ReSeTe (P-6m2) was studied in MS2, where its net magnetic moment μ equals 0.07 μB per atom. cubic Mn1 Pb1 (Pm-3m) was studied in GGA-PBEsol, where its net magnetic moment μ equals 1.91 μB per atom. rhombohedral Fe1 O3 Tl1 (R-3c) (ε_biax = -3% in the (10-10) plane) was studied in revTPSS, where its net magnetic moment μ equals 0.59 μB per atom. Within GGA-PBE, fcc Co is found to have a net magnetic moment μ of 1.64 μB per atom. Measurements on it find a saturation moment per atom of 1.7 μB (close-packed cubic). cubic perovskite RbMnF3 (ε_biax = +2.4% in the (001) plane) was studied in r²SCAN, where its net magnetic moment μ equals 0.00 μB per atom. tetragonal Fe1 O3 Sc1 (P4mm) was studied in GGA-PBEsol (remark: not the ground state), where its net magnetic moment μ equals 0.94 μB per atom. Within GGA-PBEsol, tetragonal C2 Cr1 Mo1 (P4/mmm) (keeping the CrTaC2 lattice) is found to have a net magnetic moment μ of 0.46 μB per atom. Hf2TiVO8 (Cm) (-0.75% uniaxial strain along [001]) was studied in r²SCAN, where its net magnetic moment μ equals 0.08 μB per atom. tetragonal La1 Na1 O6 Ru2 (P4/mmm) was studied in DFT-LDA, where its net magnetic moment μ equals 0.00 μB per atom. trigonal S2 Se2 Sn1 V1 (P3m1) (under uniaxial strain of -4.5% in the [1-100] direction) was studied in optB88-vdW, where its net magnetic moment μ equals 0.18 μB per atom. Within r2SCAN+rVV10, CoCu (P63/mmc) is found to have a net magnetic moment μ of 0.91 μB per atom. Within r²SCAN, hexagonal Gd1 Zn2 (P6/mmm) (3 GPa) is found to have a net magnetic moment μ of 2.56 μB per atom. Within GGA-PBE, orthorhombic Ge3 Ni1 Sc3 (Pnma) is found to have a net magnetic moment μ of 0.00 μB per atom. Within DFT-LDA, monoclinic Fe7 Mn1 (P2/m) (ε_biax = +2% in the (001) plane) is found to have a net magnetic moment μ of 2.00 μB per atom. Within DFT-LDA, monoclinic B4 Fe3 Mn1 (Pm) (ε_biax = -1% in the (001) plane) is found to have a net magnetic moment μ of 0.66 μB per atom. Within PBE+U, orthorhombic Co1 F7 Mg1 Na2 (Imma) is found to have a net magnetic moment μ of 0.00 μB per atom. rhombohedral Fe3 O6 Ti1 (R3) (ε_biax = +1% in the (0001) plane) was studied in DFT-LDA, where its net magnetic moment μ equals 0.40 μB per atom. Within WC, VWN2 (R-3m) (on the lattice of TiWN2) is found to have a net magnetic moment μ of 0.00 μB per atom. Within RPBE, CoCu2 (Fm-3m) is found to have a net magnetic moment μ of 0.59 μB per atom. orthorhombic Co1 Fe1 Pd1 (Pmm2) was studied in GGA-PBEsol, where its net magnetic moment μ equals 1.65 μB per atom. monoclinic Cr1 Cu1 F9 Sr2 (P2_1) was studied in PBE+U, where its net magnetic moment μ equals 0.15 μB per atom. cubic Ca1 Cd1 Ni4 O8 (F-43m) was studied in GGA-PBEsol, where its net magnetic moment μ equals 0.28 μB per atom. Within rev-vdW-DF2, orthorhombic Co1 H3 Pb1 (Cmcm) (remark: doubtful) is found to have a net magnetic moment μ of 0.05 μB per atom. tetragonal Ba1 Fe1 La2 O5 (P4/mbm) was studied in r²SCAN, where its net magnetic moment μ equals 0.44 μB per atom.